compound & system & method & breaking Ni–C bond length [Å] & Mayer bond order for the Ni-C bond being cleaved & breaking H–P bond length [Å] & Mayer bond order for the H-P bond being cleaved & r_Ni–P (forming bond) [Å] & Mayer bond order of the forming Ni-P bond \\
\hline
transition state of the gas-phase protolysis Ni(CH2CHCH2)Cp + PH3 → Ni(CH2CHCH2)(PH2) + CpH & on the singlet potential energy surface & ωB97X-D3(BJ) & 2.12 & 0.71 & 1.72 & 0.45 & 2.16 & 0.81 \\